{"formula": "BCl2(OH2)(g) dissociating to BCl2(g) and H2O(g)", "xc": "CCSD(T)//ωB97X-D3(BJ)", "remark": "not checked against measurements", "dissociation energy at 0 K [eV]": 0.29}
{"formula": "Al2O3 film on the As-terminated GaAs(001) substrate", "case": "Al atom (bonded to 4 O at 1.73 to 1.85 Å; 1.9 Å into the amorphous Al2O3 from the interface) in a stack", "xc": "HSE06", "remark": "one small model of the interface", "ground-state intrinsic atomic orbital charge q_IAO of Al [e]": 1.36}
{"formula": "clean (100) surface of TiN", "case": "reaction Hthd → C11H19O2* + H* (by C-H scission, with the H going to the surface's N; Hthd = 2,2,6,6-tetramethyl-3,5-heptanedione (enol)), lateral cell area 1.78 nm², under 10 Pa of gas", "xc": "transition-state theory on optB88-vdW//r2SCAN+rVV10", "remark": "r2SCAN+rVV10 missed its lab check on sticking probabilities; with estimated vibrations", "log10(k/s⁻¹) from the adsorbed state at 250 °C": -4.7}
{"formula": "substitutional N on the O site in amorphous Ga-Zn-O (Ga:Zn = 1:5)", "case": "parent site O, CN = 4: Ga 1.84 Å, Zn 1.96 Å, Zn 2.06 Å, Zn 2.15 Å, Fermi level: CBM, references: ½N2, ½O2", "xc": "r2SCAN", "remark": "a learned potential made the glass; not checked against measurements, and a related check on crystals missed; a single hole may be bound too weakly; one site in one model", "formation energy at charge 0 [eV]": 4.58}
{"formula": "baddeleyite (ZrO2)", "case": "Te atom occupying an O lattice site, 3-fold Zr-coordinated O site, mean distance 2.09 Å, total magnetic moment 0 μB for q = 0 and 1 μB for q = -1", "xc": "DD-r2SCAN", "remark": "the host also self-traps holes; such values missed their lab check", "photoluminescence linewidth at 0 K for recombination of a valence-band hole with the defect in charge state -1 [eV]": 0.52}
{"formula": "isolated neutral B–Zn diatomic system", "case": "lowest-energy state found, zero impact parameter, as a function of c.m. collision energy", "xc": "scalar-relativistic r2SCAN", "remark": "not checked against measurements", "classical turning point at 1000 eV [angstrom]": 0.3271, "classical turning point at 3000 eV [angstrom]": 0.2006}
{"formula": "gas-phase reaction Al(iPr-amd)(C2H5)2 → Al(CH3CH(CH3)NC(CH2)NCH(CH3)CH3)(C2H5) + C2H6", "case": "iPr-amd: N,N'-diisopropylacetamidinate", "xc": "rev-vdW-DF2//PBE0-D3(BJ)", "remark": "not checked against measurements", "reaction enthalpy at 298 K [kJ mol⁻¹]": 127.2}
{"formula": "gas-phase dissociation PhNHMe → Ph + NHMe", "case": "parent molecule: N-methylaniline", "xc": "PBE0-D3(BJ)//ωB97X-D3(BJ)", "remark": "not checked against measurements", "dissociation energy at 0 K [eV]": 4.21}